Computed values

[PBEsol ΔSCF on HSE06 geometries] structural model 3 of SiO2 on (001)-oriented Si, Si atom (bonded to 1 O at 1.64 Å and 3 Si at 2.32 to 2.34 Å; 2.4 Å into the Si from the interface) in a stack (remark: atoms' shifts narrowly missed their lab check; one small model of the interface; the frozen core made Si's shifts 12% too large in test molecules): silicon 2p binding energy minus its average over the interior of the Si layer = 0.45 eV, initial-state Si 2p core-level shift with respect to the average line position in the Si interior = 0.08 eV, final-state contribution to the Si 2p core-level shift relative to the mean line inside the silicon = 0.37 eV